First-principles data

## MnBi2Te4, neutral manganese vacancy (V_Mn) in a sheet, under +0.8% of biaxial strain in its plane, 28-atom cell
PBEsol results
thickness t measured between outermost atomic centres: 10.67 Å
mean outward relaxation of the nearest neighbours around the defect: 0.027 Å
maximum host-atom displacement: 0.240 Å

## SiP, neutral phosphorus vacancy (V_P) (site 1 of 3) in a sheet, 36-atom cell
PBE results
thickness t measured between outermost atomic centres: 4.796 Å
mean outward relaxation of the nearest neighbours around the defect: -0.138 Å
maximum host-atom displacement: 0.366 Å

## HfSSe, neutral sulfur vacancy (V_S) in a sheet, under +2.4% of biaxial strain in its plane, 36-atom cell
PBEsol results
thickness t measured between outermost atomic centres: 3.152 Å
mean outward relaxation of the nearest neighbours around the defect: 0.446 Å
maximum host-atom displacement: 0.448 Å

## brucite H2MgO2 (space group P-3m1), sheet, 2 layers
r²SCAN+rVV10 results
thickness t measured between outermost atomic centres: 8.597 Å
average interlayer distance d: 4.617 Å

## NbSSe, phosphorus on the selenium site (P_Se) in a sheet, 8.33% P
r2SCAN results
remark: doubtful: the cells may differ in a second way, such as a distortion that only some of them made, so their differences needn't come from the stated change
thickness t measured between outermost atomic centres: 3.397 Å
ΔA_atom/A_atom: 0.207 %

## BiSbSeTe2, neutral tellurium vacancy (V_Te) (next to 1 Bi and 2 Sb) in a sheet, 20-atom cell
PBEsol results
thickness t measured between outermost atomic centres: 7.068 Å
mean outward relaxation of the nearest neighbours around the defect: -0.083 Å
maximum host-atom displacement: 0.182 Å

## Ge2PBr, tellurium on the bromine site (Te_Br) in a sheet, 12.5% Te
PBE results
thickness t measured between outermost atomic centres: 8.732 Å
average distance from the dopant site to its 2 nearest neighbors: 2.668 Å
ΔA_atom/A_atom: 1.374 %

## NiH, (001) film, about 9 Å thick, with V for the outermost Ni
PBE results
thickness t measured between outermost atomic centres: 9.073 Å
substituent–host nearest-neighbor distance in the film: 1.971 Å

## MnBiSbTe4, neutral Te vacancy (next to 3 Sb) in a sheet, 28-atom cell
PBEsol results
thickness t measured between outermost atomic centres: 10.57 Å
mean outward relaxation of the nearest neighbours around the defect: -0.128 Å
maximum host-atom displacement: 0.143 Å

## In4TeSeS2, neutral tellurium-on-sulfur antisite defect (Te_S) (site 1 of 2) in a sheet, 32-atom cell
PBE results
thickness t measured between outermost atomic centres: 5.922 Å
mean outward relaxation of the nearest neighbours around the defect: 0.075 Å
maximum host-atom displacement: 0.105 Å

## Ge2S3Se, phosphorus on the sulfur site (P_S) (site 1 of 3) in a sheet, 16.7% P
PBEsol results
thickness t measured between outermost atomic centres: 3.067 Å
average distance from the dopant site to its 3 nearest neighbors: 2.402 Å
ΔA_atom/A_atom: -1.986 %

## SnPtTeSSe2, neutral tellurium vacancy (V_Te) in a sheet, 36-atom cell
PBEsol results
thickness t measured between outermost atomic centres: 3.123 Å
mean outward relaxation of the nearest neighbours around the defect: 0.102 Å
maximum host-atom displacement: 0.267 Å

## GaSe, neutral gallium vacancy (V_Ga) in a sheet, 36-atom cell
PBE results
thickness t measured between outermost atomic centres: 4.863 Å
mean outward relaxation of the nearest neighbours around the defect: -0.629 Å
maximum host-atom displacement: 1.203 Å

## SnGeSe4, neutral germanium vacancy (V_Ge) in a sheet, 36-atom cell
PBE results
thickness t measured between outermost atomic centres: 3.418 Å
mean outward relaxation of the nearest neighbours around the defect: -0.288 Å
maximum host-atom displacement: 2.305 Å

## GeSe, Tl substituting for Ge in a sheet, 5.56% Tl
PBEsol results
thickness t measured between outermost atomic centres: 3.439 Å
average distance from the dopant site to its 3 nearest neighbors: 3.045 Å
ΔA_atom/A_atom: -0.052 %

## HfTiS2Se2, bromine on the sulfur site (Br_S) in a sheet, under -1.6% of biaxial strain in its plane, 8.33% Br
PBEsol results
thickness t measured between outermost atomic centres: 3.282 Å
average distance from the dopant site to its 3 nearest neighbors: 2.733 Å
ΔA_atom/A_atom: 0.000 %

## ZrSSe, neutral Se vacancy in a sheet, 36-atom cell
r2SCAN results
thickness t measured between outermost atomic centres: 3.455 Å
mean outward relaxation of the nearest neighbours around the defect: 0.408 Å
maximum host-atom displacement: 0.411 Å

## VOCl, sulfur on the chlorine site (S_Cl) in a sheet, 12.5% S
PBEsol results
thickness t measured between outermost atomic centres: 5.147 Å
average distance from the dopant site to its 2 nearest neighbors: 2.196 Å
ΔA_atom/A_atom: -1.782 %

## WMo2S2Se4, neutral molybdenum vacancy (V_Mo) (next to 4 S and 2 Se) in a sheet, 27-atom cell
PBE results
thickness t measured between outermost atomic centres: 3.390 Å
mean outward relaxation of the nearest neighbours around the defect: 0.022 Å
maximum host-atom displacement: 0.105 Å

## Na2HCl, (11-20) thin film, about 7 Å thick ({110} on the underlying cubic axes), with F for the outermost Cl
PBEsol results
thickness t measured between outermost atomic centres: 5.170 Å
substituent–host nearest-neighbor distance in the film: 2.264 Å

## CuGaI4 (space group C2/m), 2D slab, 2 layers
PBE+D3(BJ) results
thickness t measured between outermost atomic centres: 10.14 Å
average interlayer distance d: 6.639 Å

## WSSe, chromium on the tungsten site (Cr_W) in a sheet, 14.3% Cr
PBEsol results
remark: doubtful
thickness t measured between outermost atomic centres: 3.264 Å
average distance from the dopant site to its 6 nearest neighbors: 2.372 Å
ΔA_atom/A_atom: -0.957 %

## Hf2ZrS3Se3, neutral zirconium-on-hafnium antisite defect (Zr_Hf) (next to 5 S and 1 Se) in a sheet, 27-atom cell
PBEsol results
thickness t measured between outermost atomic centres: 3.201 Å
mean outward relaxation of the nearest neighbours around the defect: 0.021 Å
maximum host-atom displacement: 0.026 Å

## SnSeTe, arsenic on the selenium site (As_Se) in a sheet, 25% As
PBEsol results
thickness t measured between outermost atomic centres: 3.513 Å
average distance from the dopant site to its 3 nearest neighbors: 2.677 Å
ΔA_atom/A_atom: -1.934 %